Computed values

Within r2SCAN, InF (Fm-3m) is found to have an electron band mass of 0.17 m₀.

PbSnCaCl6 (#149) (+1.2% equibiaxial strain in (0001)) was studied in PBEsol, where its electron band mass equals 0.64 m₀.

Within rev-vdW-DF2, PbMgO2 (#99) is found to have an electron band mass of 0.39 m₀.

Within r2SCAN, ZnMgGe2O6 (#15) (same cell size and shape as MgZnSi2O6) is found to have an electron band mass of 0.35 m₀.

Sc3InN4 (#25) (+3% equibiaxial strain in (001)) was studied in r2SCAN (remark: doubtful), where its electron band mass equals 0.37 m₀.

AlNbO4 (aluminum orthoniobate) (#44) (+3% (001) biaxial strain, out-of-plane dimension fixed) was studied in PBEsol (remark: doubtful), where its electron band mass equals 3.71 m₀.

ScInGa2O6 (R3) was studied in PBE, where its electron band mass equals 0.29 m₀.

Within r2SCAN, ZnSnO3 (zinc tin trioxide) (#155) is found to have an electron band mass of 0.22 m₀.

Ti3HfO8 (#71) (+2.25% (001) biaxial strain, out-of-plane dimension fixed) was studied in GFN1-xTB (tight binding) (remark: doubtful), where its electron band mass equals 1.47 m₀.

Within AM05, BaFCl (#129) (-1.5% equibiaxial strain in (100)) is found to have an electron band mass of 0.59 m₀.

Within MS2, Zn2SiGeAs4 (Pc) (remark: doubtful) is found to have an electron band mass of 0.27 m₀.

Within r2SCAN, NbScCa2O6 (#123) (remark: doubtful) is found to have an electron band mass of 0.45 m₀.

Within PBE, Y2Cl3 (diyttrium trichloride) (#12) (+2.4% equibiaxial strain in (001)) (remark: doubtful) is found to have an electron band mass of 2.34 m₀.

SnGeSiN4 (#6) (-3.6% equibiaxial strain in (100)) was studied in PBEsol, where its electron band mass equals 0.32 m₀.

Within PBE, NbCo3Li2O8 (#186) (uniaxial strain ε = +1.2% along [11-20]) (remark: doubtful) is found to have an electron band mass of 4.55 m₀.

FeTeSe (#31) was studied in WC (remark: doubtful: the gap is so narrow that the bands may be inverted), where its electron band mass equals 1.24 m₀.